m-HfO$_2$, pair made of the O vacancy and La replacing Hf, charge 0, spin 1/2, on the O site with 3 Hf at a mean 2.08 Å, about C1 symmetry, nucleus: Hf with 6 O at 2.06 to 2.17 Å, with the most spin | DD-PBE0 on HSE06 geometries | N↑ − N↓ in the atom's Voronoi cell: 0.235 electrons
Si, pair made of an interstitial C atom and Sb at a substitutional site, charge +2, spin 1/2, about Cs symmetry, nucleus: Si with 4 Si at 2.29 to 2.36 Å, 3.39 Å from the atom with the most spin, mean of 2 alike | r2SCAN on HSE06 geometries | N↑ − N↓ in the atom's Voronoi cell: 0.035 electrons
4H-SiC (P6$_3$mc), pair made of an interstitial O atom and F replacing C, 4H polytype, charge 0, spin 1/2, on the quasi-cubic site of C, about Cs symmetry, nucleus: Si with 4 C at 1.88 to 1.89 Å, 2.91 Å from the atom with the most spin, mean of 2 alike | PBEsol on HSE06 geometries (remark: probably depends on the cell's size) | N↑ − N↓ in the atom's Voronoi cell: 0.003 electrons